Simulation summary

According to DFT (PBEsol), Pt3 V1 (space group Pm-3m, #221) (+3% biaxial strain in (001), no Poisson relaxation) (remark: doubtful) has a mean carrier speed at the Fermi energy of 2.319 10⁵ m/s and a strain energy per atom of 44.63 meV atom⁻¹. At the r2SCAN meta-GGA level, In1 Pb2 (space group I4/mmm, #139) (remark: doubtful) shows a mean carrier speed at the Fermi energy of 11.73 10⁵ m/s. At the v2-sregTM level, Ti3Mo (space group I4/mmm) shows a mean carrier speed at the Fermi energy of 2.076 10⁵ m/s. According to r2SCAN meta-GGA, Si1 Sm2 Zn1 (space group P4/mmm, #123) has a mean carrier speed at the Fermi energy of 1.305 10⁵ m/s, a degree of spin polarisation around E_F of 76.99 % and a largest atomic spin magnetic moment of 5.630 μB. At the r2SCAN+rVV10 level, Co1 Ge1 Sr2 (space group R3m, #160) (remark: doubtful) shows a mean carrier speed at the Fermi energy of 2.997 10⁵ m/s. According to vdW-DF-cx, BaLa2Ir (space group R-3m) (remark: doubtful) has a mean carrier speed at the Fermi energy of 3.005 10⁵ m/s. At the vdW-DF3-opt2 level, Ga1 Sr3 (space group P4/mmm, #123) (remark: doubtful) shows a mean carrier speed at the Fermi energy of 3.061 10⁵ m/s. According to r2SCAN-L, Pt1 Ru1 W2 (space group P4/mmm, #123) (constrained to the W2RuNi lattice) has a mean carrier speed at the Fermi energy of 6.728 10⁵ m/s. At the rev-vdW-DF2 level, TiSi (titanium monosilicide) (space group P4/mmm, #123) (constrained to the TiAl lattice) shows a mean carrier speed at the Fermi energy of 4.425 10⁵ m/s, a c11 of 179.1 GPa, a c12 of 9.85 GPa, a c13 of 53.75 GPa, a c33 of 154.4 GPa and a c44 of 33.07 GPa. According to HSEsol, L12 Pt3Ag has a mean carrier speed at the Fermi energy of 6.611 10⁵ m/s. At the TPSS level, Ag2 Au1 Ni1 (space group P4/mmm, #123) (pressurized to 1.5 GPa) shows a mean carrier speed at the Fermi energy of 4.605 10⁵ m/s. According to TPSS, PtGe (platinum monogermanide) (space group P63/mmc, #194) (constrained to the ZrGe lattice) (remark: doubtful) has a mean carrier speed at the Fermi energy of 6.532 10⁵ m/s. According to r2SCAN meta-GGA, L12 AgCu3 (remark: doubtful) has a mean carrier speed at the Fermi energy of 8.991 10⁵ m/s. At the LAK level, C1 Ge1 Si2 (space group C2/m, #12) shows a mean carrier speed at the Fermi energy of 7.698 10⁵ m/s. At the r2SCAN meta-GGA level, Ni3Zn (space group I4/mmm) shows a mean carrier speed at the Fermi energy of 2.646 10⁵ m/s, a degree of spin polarisation around E_F of -65.55 %, a G_H of 79.88 GPa, a VRH-averaged elastic modulus E of 210.4 GPa, a c11 of 253.2 GPa and a c12 of 153.2 GPa. According to r2SCAN meta-GGA, Ag1 Au3 (space group Pmm2, #25) has a mean carrier speed at the Fermi energy of 11.61 10⁵ m/s. At the r2SCAN meta-GGA level, L12 ErPt3 shows a mean carrier speed at the Fermi energy of 1.155 10⁵ m/s, a degree of spin polarisation around E_F of -74.86 % and a largest atomic spin magnetic moment of 2.859 μB. According to OFR2, V2MoFe (space group Fm-3m) (remark: doubtful) has a mean carrier speed at the Fermi energy of 2.545 10⁵ m/s. At the r2SCAN meta-GGA level, Ag1 Bi1 In1 (space group R3m, #160) (remark: doubtful) shows a mean carrier speed at the Fermi energy of 10.54 10⁵ m/s. At the DFT (PBEsol) level, InCuSb (space group F-43m) (remark: doubtful) shows a mean carrier speed at the Fermi energy of 9.789 10⁵ m/s. At the DFT (PBEsol) level, Co1 Ni2 Sn1 (space group F-43m, #216) shows a mean carrier speed at the Fermi energy of 1.895 10⁵ m/s and a degree of spin polarisation around E_F of -53.25 %. At the DFT (PBEsol) level, Mo1 Ta1 W2 (space group Fm-3m, #225) (remark: doubtful) shows a mean carrier speed at the Fermi energy of 8.068 10⁵ m/s. At the MS2 level, Al1 W3 (space group P4/mmm, #123) (remark: doubtful) shows a mean carrier speed at the Fermi energy of 3.678 10⁵ m/s. At the DFT (PBEsol) level, In2AgSb (space group Amm2) shows a mean carrier speed at the Fermi energy of 5.781 10⁵ m/s. At the r2SCAN meta-GGA level, Al1 Cu2 Ta1 (space group P4/mmm, #123) shows a mean carrier speed at the Fermi energy of 6.486 10⁵ m/s. According to DFT (PBEsol), Ag2 Cu1 In1 (space group P3m1, #156) (pressurized to 4 GPa) has a mean carrier speed at the Fermi energy of 10.72 10⁵ m/s. At the BEEF-vdW level, L12 VPd3 (+1.5% axial strain in the [001] direction) (remark: doubtful) shows a mean carrier speed at the Fermi energy of 2.115 10⁵ m/s. According to HSE06 hybrid DFT, Ge1 Pd1 Ti1 (space group P-6m2, #187) (remark: doubtful) has a mean carrier speed at the Fermi energy of 4.093 10⁵ m/s. At the DFT (PBEsol) level, B11 TiAg (space group P4/nmm) (-0.8% uniaxial strain along [110]) (remark: doubtful) shows a mean carrier speed at the Fermi energy of 3.570 10⁵ m/s. According to mBEEF, Bi1 Cd1 S1 Se1 (space group R3m, #160) (remark: doubtful) has a mean carrier speed at the Fermi energy of 6.136 10⁵ m/s. At the DFT (PBEsol) level, BaSrRhGe (space group R3m) (-2% biaxial strain in the (0001) plane) (remark: doubtful) shows a mean carrier speed at the Fermi energy of 2.138 10⁵ m/s. According to DFT (PBEsol), Os1 Pd1 Sc2 (space group P4/mmm, #123) (constrained to the Sc2OsNi lattice) (remark: doubtful) has a mean carrier speed at the Fermi energy of 5.590 10⁵ m/s.